DFT results

compound	space group	system	method	remark	result
CO⁺ + Mo(CO)(PH3) + 2e⁻ fragmentation channel of gas-phase Mo(CO)2(PH3) under electron impact	-	-	B2GP-PLYP-D3(BJ)//ωB97X-D3(BJ)	not checked against measurements; a ground state's spin is unsure	Eth (thermochemical, 0 K) 16.86 eV
clean 2×1 reconstruction of Si(001), using a four-dimer slab cell	-	reaction SiH3CH3(g) → SiH2CH3* + H* (dissociative adsorption) at the two atoms of one dimer (bare Si and bare Si), A = 1.18 nm² per surface cell	transition-state theory on rev-vdW-DF2//r2SCAN+rVV10	r2SCAN+rVV10 missed its lab check on barriers	log10 of the rate constant in s⁻¹ from the adsorbed state at 800 °C 10.5; log10 of the rate constant in s⁻¹ from the adsorbed state at 1000 °C 10.8
aqueous [Cd(C3H3N2)(H2O)5]⁺	-	octahedral, singlet, ligand bound by 1 ring N; ligand, in any protonation state: pyrazole	ωB97M-V/SMD//B3LYP-D4 with no outer waters	-	E(HOMO) -9.004 eV; LUMO eigenvalue (state may have diffuse character) 0.401 eV; continuum solvation free energy ΔG_solv -342.1 kJ mol⁻¹; dipole moment about the center of mass 13.41 D
Sb-doped tetragonal (P42/nmc) Hf0.5Zr0.5O2 with Sb on 12.5% of cation sites and compensating vacancies on 3.12% of O sites	-	zero pressure, one Hf14Zr14Sb4O62 SQS	r2SCAN+rVV10	the tetragonal cell is distorted, and is tetragonal only on average	average effective coordination number of Sb 4.1; average bond length of Sb 2.100 Å; average effective coordination number of Hf 6.5; average bond length of Hf 2.129 Å; average effective coordination number of Zr 6.5; average bond length of Zr 2.144 Å
SiH3(NMe2) adsorbed on Mo(110), with half a layer of O in threefold hollows (2×1)	-	non-dissociative adsorption, θ = 0.89 nm⁻²	r2SCAN+rVV10	at best metastable, as a reacted form is lower in r2SCAN+rVV10	Q_Bader(adsorbate), net 0.12 e; ΔΦ_ads -0.84 eV
amorphous Ta2O5 with 4.7 OH nm⁻² after the reaction O-H* + MoF6 → O-MoF5* + HF	-	H2 adsorbed, A = 1.27 nm² per cell	ωB97M-V//r2SCAN+rVV10	not checked against measurements; one patch of a glass that a learned potential made; the precursor's own reaction is doubtful; the slab has a lower form	energy of molecular adsorption, with negative values meaning bound -0.09 eV
rutile GeO2	P4_2/mnm, tetragonal	N_O defect	r2SCAN	-	d_min(N–Ge), q = 0 1.92 Å; displacement of N from the lattice site in charge state 0 0.02 Å
the gas-phase reaction [Ca(NH2)2]2 → 2 Ca(NH2)2	-	-	a collision-limit estimate on PBE0-D3(BJ)	not checked against measurements	upper bound on log10(k∞/s⁻¹) at 200 °C -12.0; upper bound on log10(k∞/s⁻¹) at 300 °C -6.4; upper bound on log10(k∞/s⁻¹) at 400 °C -2.5
zinc-blende SiGe	-	Ta_i defect, alloy with ordered site occupancies, in the most stable geometry found along its diffusion pathway	r2SCAN	not checked against measurements	elastic dipole P at charge +1, Fermi level at the valence band maximum, with Pij = P δij (positive for expansion of the host) 6.3 eV
vacancy-compensated Mg-doped Pca2₁ HfO2, Mg on 3.12% of cation sites and vacancies on 1.56% of O sites	-	polar-phase (111) in-plane lattice, ε∥ = +3%, this phase in its lowest-energy epitaxial orientation, single quasirandom Hf31MgO63 supercell	PBEsol	not checked against measurements	ΔE vs. polar Pca21 film 0.0 meV per formula unit
hydrogenated amorphous silicon carbonitride (SiCN:H) with 39% H (modelled as Si36N22C28H54)	-	one NO molecule, at one cell's bottleneck, in a ring of 12 Si, 5 C and 7 N atoms, centred 1.37 Å from the nearest atom of the undisturbed glass, closest contact O to H 2.02 Å	r2SCAN on r2SCAN+rVV10 geometries	not checked against measurements; the glass is a bond-switching model; the search can miss sites where the gas takes an electron or reacts; the top is approximate, as no saddle converged	gas permeation barrier, taken as the maximum insertion energy along the easiest path through the glass with respect to the free gas 1.25 eV; activation energy for diffusion, from the most stable site to the top of the easiest path through the glass 1.45 eV
amorphous Al2O3 with 7.2 F per nm²	-	N atom (bonded to 2 C and Si, and to Al of the surface) of intact adsorbed SiH(NMe2)3, coverage 0.90 per nm²	r2SCAN on r2SCAN+rVV10 geometries	one small patch, and a learned potential made the glass; the surface is metastable, as it has a lower form	ground-state Bader charge of N -1.57 e; Bader charge on core-ionised N, counting the hole's positive charge -1.36 e; core-hole-induced increase in the adsorbate's Bader electron count (overestimates CT) 0.11